SrSbAsO6 (P312), (11-20) surface, 10.2 Å film by HSE06 → E_vac − E_CBM 4.03 eV
Ca2Pt4NiGe3 (P-4m2, no. 115) by PBEsol → electronic DOS in a window of about ±0.4 eV centered on the Fermi energy 0.603 states/eV per atom
sulvanite-type Cu3VSe4 by PBEsol → formation energy from the elements -0.46 eV atom⁻¹
Zr3GeO8 (I-42m), Cr substituting for Ge, 1 in 4 by r2SCAN+rVV10 → energy of substitution -0.20 eV
W3MoS6Te2 (P-6m2) by rev-vdW-DF2 → lattice parameter along the a axis 3.254 Å, lattice parameter c 25.68 Å
Rh2WO6 (001) (P4_2/mnm, no. 136), 13.5 Å film by r²SCAN → mean NN distance 1.925 Å, vertical distance between the film's topmost and bottommost nuclei 11.92 Å, shortest interatomic distance 1.809 Å
SrMnTeO6 (P312, no. 149), neutral vacant oxygen site, 27-atom cell by PBEsol → net magnetic moment of the simulation cell (spin only) 9 Bohr magnetons, maximum site-projected spin moment 2.489 Bohr magnetons
Si3CGe2 (Cm, no. 8) by r2SCAN+SOC → electronic DOS in a window of about ±0.4 eV centered on the Fermi energy 0.036 states/eV per atom
La2Sc (Immm) by r²SCAN → volume 32.7 Å³ per atom
delta-WN (P-6m2), Sr substituting for W, 1 in 18 by r2SCAN+SOC (remark: doubtful: it includes the strain energy of another functional's geometry) → energy of substitution -0.82 eV
Ba3Co4Ge4 (I-43m, no. 217), neutral interstitial cobalt, 33-atom cell by AM05 → electronic DOS in a window of about ±0.4 eV centered on the Fermi energy 0.835 states/eV per atom
AuAl (P-6m2), Sn substituting for Al, 1 in 12 by PBEsol (remark: doubtful) → energy of substitution 0.79 eV
Mn2Co3NiAu2N (Fmm2, no. 42) by HSE06 (remark: doubtful: it includes the strain energy of another functional's geometry) → formation energy from the elements -0.08 eV atom⁻¹
Hf2Ti2Se7Te (Pm, no. 6), two-dimensional structure, 1 layer by r2SCAN+D3(BJ) → electronic DOS in a window of about ±0.2 eV centered on the Fermi energy 0.200 states/eV per atom
Zr3S2Se3Te (Cm, no. 8), two-dimensional structure, 1 layer by HSE06+D3 → mean NN distance 2.628 Å, geometric thickness (center to center of the outermost atoms) 3.451 Å, lattice parameter along the a axis 3.775 Å, b 19.60 Å
NbIr, slab model of the (101) surface, about 9 Å thick, with V for the outermost Nb by HSE06 → theoretical energy band gap 0.00 eV